Computed values

Within HSE06 on r2SCAN geometries, an In atom (bonded to 4 O and 1 H; to 5 O without the defect; 2.14 Å from the defect) at an O vacancy holding one H (charge +1; as H on metal; the missing O was bonded to 3 In; nearest metals In at 1.9 Å, In at 2.1 Å, In at 2.1 Å, Zn at 3.2 Å and Zn at 3.4 Å) in amorphous InGaZnO₄ with a low mass density of 4.75 g cm⁻³ (remark: such values missed their lab check, which had only other elements; a learned potential made the glass) is found to have a quadrupole coupling C_Q of ¹¹⁵In of 337 MHz.